Computed values

| crystal | space group | case | theory | remark | formation energy [eV] | experimental value |
|---|---|---|---|---|---|---|
| CuGaSTe | R3m | neutral interstitial S, supercell size: 28 atoms, reference: pure elements | PBEsol | - | 1.30 | - |
| zinc blende Si0.5Ge0.5 | F-43m | neutral Si on the Ge site, 54-atom supercell, Ge-rich conditions | r2SCAN | doubtful: it includes the strain energy of another functional's geometry | -0.05 | - |
| VIr3 | I4/mmm | neutral Ir vacancy (site 1 of 2), 32-atom cell, Ir-rich | PBE | doubtful: it includes the strain energy of another functional's geometry | 2.75 | - |
| WRuIr2O8 | Cmmm | neutral interstitial C atom, supercell size: 24 atoms, reference: pure elements | PBE | - | 2.75 | - |
| hcp Ir | - | neutral monovacancy, supercell size: 36 atoms, reference: pure elements | MS2 | doubtful: it includes the strain energy of another functional's geometry | 1.62 | Ir (Fm-3m): vacancy formation energy = 1.97 eV |
| CuAu-type NaBi | - | neutral interstitial O atom, 32-atom supercell, Bi-rich conditions | PBEsol | - | -2.09 | - |
| VNbC2 | R-3m | neutral interstitial O atom, supercell size: 28 atoms, reference: pure elements | r2SCAN | - | 1.98 | - |
| SnHf3O8 | P3m1 | neutral O vacancy (site 4 of 4), supercell size: 36 atoms, reference: pure elements | MACE-MPA-0+D3(BJ) (machine-learned potential) | - | 4.20 | - |
| InGaPAs | P3m1 | neutral In on the Ga site (next to 1 As and 3 P), supercell size: 32 atoms, reference: pure elements | PBEsol | doubtful | 0.16 | - |
| Ge2SiC | P-4m2 | neutral Ge on the Si site, supercell size: 32 atoms, reference: pure elements | PBEsol | - | 0.10 | - |
| antiferrodistortive SrTiO3 | - | neutral Ti vacancy, supercell size: 40 atoms, reference: pure elements | PBEsol | - | 15.27 | - |
| TiTaNbO6 | C2/m | neutral Ta vacancy (site 2 of 2), supercell size: 36 atoms, reference: pure elements | r2SCAN | doubtful: it includes the strain energy of another functional's geometry | 2.61 | - |